Computed values

Formula, Space group, System, Method, Remark, Result
α-aluminium oxide, -, "Zn-H pair (Zn_Al–H_i), spin magnetic moments of 1 and 0 μB in charge states +1 and 0, respectively", DD-r2SCAN, -, "configuration coordinate displacement ΔQ for the +1/0 transition 2.47 amu^½ Å; max. atomic displacement, +1/0 0.23 Å"
diamond cubic Si, Fd-3m, "Au on Si's site next to interstitial Li, net spin 2 μB at charge 0 and 1 μB at charge -1", r²SCAN, the spin is unsure, "configuration coordinate displacement ΔQ for the 0/-1 transition 1.30 amu^½ Å; max. atomic displacement, 0/-1 0.08 Å"
4H-carborundum, -, "C-H pair (C_i–H_i), total spin moment of 1 μB in the 0 charge state and 0 μB in the -1 charge state, with a metastable structure in the -1 charge state", r²SCAN, -, "configuration coordinate displacement ΔQ for the 0/-1 transition 0.57 amu^½ Å; max. atomic displacement, 0/-1 0.05 Å"
diamond-cubic germanium, "Fd-3m, cubic", "Al-Ga pair (Al_Ge–Ga_Ge), spin magnetic moments of 1 and 0 μB in charge states -1 and -2, respectively", HISS, the pair isn't bound at some charges, "configuration coordinate displacement ΔQ for the -1/-2 transition 2.10 amu^½ Å; max. atomic displacement, -1/-2 0.14 Å"
beta-Si3N4, P63/m, "O on N's site next to interstitial H, on the N site with 3 Si neighbours at a mean 1.73 Å, net spin 0 μB at charge +2 and 1 μB at charge +1", DD-r2SCAN, one charge is never the lowest (negative U); the pair isn't bound at some charges, "configuration coordinate displacement ΔQ for the +2/+1 transition 3.23 amu^½ Å; max. atomic displacement, +2/+1 0.52 Å"
magnesium monoxide, "Fm-3m, cubic", "Mg-site Os, spin magnetic moments of 0 and 1 μB in charge states 0 and -1, respectively", HISS, -, "configuration coordinate displacement ΔQ for the 0/-1 transition 2.09 amu^½ Å; max. atomic displacement, 0/-1 0.26 Å"
wurtzite gallium mononitride, -, "Mg-vacancy pair (Mg_Ga–V_Ga), total spin moment of 2 μB in the 0 charge state and 3 μB in the -1 charge state, with a metastable structure in the 0 charge state", HISS, may be a broken-symmetry spin state; the spin is unsure, "configuration coordinate displacement ΔQ for the 0/-1 transition 1.92 amu^½ Å; max. atomic displacement, 0/-1 0.16 Å"
InGaZnO4, P2/m, "W on In's site next to Zn on Ga's site, with its cations ordered, on the In site with 6 O neighbours at a mean 2.19 Å, net spin 1 μB at charge +1 and 2 μB at charge 0, in a metastable form at charge +1", DD-r2SCAN, -, "configuration coordinate displacement ΔQ for the +1/0 transition 1.90 amu^½ Å; max. atomic displacement, +1/0 0.13 Å"
zincblende gallium monoarsenide, "F-43m, cubic", "Zn-vacancy pair (Zn_Ga–V_As), total spin moment of 1 μB in the +1 charge state and 0 μB in the 0 charge state, with a metastable structure in the 0 charge state", HSE06, one charge is never the lowest (negative U), "configuration coordinate displacement ΔQ for the +1/0 transition 9.40 amu^½ Å; max. atomic displacement, +1/0 0.85 Å"
β-Ga2O3, C2/m, "Re on Ga's site, on the Ga site with 6 O neighbours at a mean 2.00 Å, net spin 2 μB at charge +2 and 3 μB at charge +1", HISS, -, "configuration coordinate displacement ΔQ for the +2/+1 transition 1.70 amu^½ Å; max. atomic displacement, +2/+1 0.11 Å"
ferroelectric orthorhombic hafnium dioxide, -, "Hf-site La, spin magnetic moments of 3 and 2 μB in charge states +2 and +1, respectively", HSE06, the same atoms are lower as another defect; the spin is unsure, "configuration coordinate displacement ΔQ for the +2/+1 transition 3.18 amu^½ Å; max. atomic displacement, +2/+1 0.28 Å"
zincblende gallium monophosphide, -, "P on the Ga site, spin magnetic moments of 1 and 0 μB in charge states +1 and 0, respectively", HISS, -, "configuration coordinate displacement ΔQ for the +1/0 transition 6.64 amu^½ Å; max. atomic displacement, +1/0 1.07 Å"
cubic indium monophosphide, "F-43m, cubic", "In-site Sb, spin magnetic moments of 0 and 1 μB in charge states +2 and +1, respectively", HSE06, -, "configuration coordinate displacement ΔQ for the +2/+1 transition 1.87 amu^½ Å; max. atomic displacement, +2/+1 0.11 Å"
tetragonal strontium titanium oxide, "I4/mcm, tetragonal", "Ti-site Pt, spin magnetic moments of 0 and 1 μB in charge states 0 and -1, respectively", HSE06, depends on the cell's size; may include a distortion of the host itself, "configuration coordinate displacement ΔQ for the 0/-1 transition 2.94 amu^½ Å; max. atomic displacement, 0/-1 0.26 Å"
wurtzite aluminium nitride, "P63mc, hexagonal", "Ga-vacancy pair (Ga_Al–V_Al), total spin moment of 1 μB in the -2 charge state and 0 μB in the -3 charge state, with a metastable structure in the -2 charge state", HSE06, -, "configuration coordinate displacement ΔQ for the -2/-3 transition 1.63 amu^½ Å; max. atomic displacement, -2/-3 0.14 Å"
interstitial O near the a-HfO2/a-InGaZnO4 interface, -, "6.1 Å into the amorphous InGaZnO4 from interface 1, bonded to 1 In + 1 O + 1 Zn at charge 0, bonded to 3 Ga + 1 In at charge -2", HSE06, one site in one model; the glass itself may hold the carrier; this method missed its lab check; includes rebonding, configuration coordinate displacement ΔQ for the 0/-2 transition 17.7 amu^½ Å
α-quartz silicon(IV) oxide, "P3221, trigonal", "Sn-vacancy pair (Sn_Si–V_Si), spin magnetic moments of 0 and 1 μB in charge states -2 and -3, respectively", HSE06, the same atoms are lower as another defect; it has rearranged away from the named sites; one charge is never the lowest (negative U); an unsure charge correction, "configuration coordinate displacement ΔQ for the -2/-3 transition 10.36 amu^½ Å; max. atomic displacement, -2/-3 1.21 Å"
diamond (carbon), -, "substitutional Pt impurity, spin magnetic moments of 1 and 0 μB in charge states +1 and 0, respectively", HISS, the spin is unsure, "configuration coordinate displacement ΔQ for the +1/0 transition 2.74 amu^½ Å; max. atomic displacement, +1/0 0.17 Å"
rutile germanium oxide, "P42/mnm, tetragonal", "Ge-site Zn, spin magnetic moments of 3 and 2 μB in charge states +1 and 0, respectively", DD-r2SCAN, -, "configuration coordinate displacement ΔQ for the +1/0 transition 1.10 amu^½ Å; max. atomic displacement, +1/0 0.06 Å"
oxygen vacancy near the interface between Al2O3 and As-terminated In0.5Ga0.5As(001), -, "3.6 Å into the amorphous Al2O3 from interface 2, the lower As-terminated (001) face of In0.5Ga0.5As against Al2O3, at a site bonded to 3 Al", HSE06, one site in one model; one charge is only metastable; includes a wider rearrangement of the stack; a lower structure may be missing; this method missed its lab check; includes rebonding, configuration coordinate displacement ΔQ for the +2/+1 transition 13.9 amu^½ Å
H interstitial near the HfO2/GaN(0001) interface, -, "interface 2: HfO2 on the (000-1) N-terminated face of GaN, site 0.1 Å into the GaN, bonded to 1 N at q = +1, to 3 Hf at q = -1", HSE06, "one site in one model; a metastable level; includes a wider rearrangement of the stack; the H stays a proton, with its electrons on the stack's own atoms; not converged with the cell's size; this method missed its lab check; includes rebonding", configuration coordinate displacement ΔQ for the 0/-1 transition 35.5 amu^½ Å
interstitial O near the interface of amorphous HfO2 on amorphous InGaZn4O7, -, "0.1 Å into the amorphous HfO2 from interface 2, bonded to 1 O at charge +2, bonded to 2 Hf + 1 In at charge -2", HSE06, one site in one model; the defect moves or rebonds away from this site; not converged with the cell's size; this method missed its lab check; includes rebonding, configuration coordinate displacement ΔQ for the 0/-2 transition 17.6 amu^½ Å
hafnon (hafnium(IV) silicate), -, "Hf-site Ni, spin magnetic moments of 3 and 2 μB in charge states -1 and -2, respectively", HISS, -, "configuration coordinate displacement ΔQ for the -1/-2 transition 1.52 amu^½ Å; max. atomic displacement, -1/-2 0.11 Å"
wurtzite zinc monoxide, "P63mc, hexagonal", "Zn-site Pt, spin magnetic moments of 2 and 1 μB in charge states +2 and +1, respectively", HSE06, the spin is unsure, "configuration coordinate displacement ΔQ for the +2/+1 transition 5.30 amu^½ Å; max. atomic displacement, +2/+1 0.26 Å"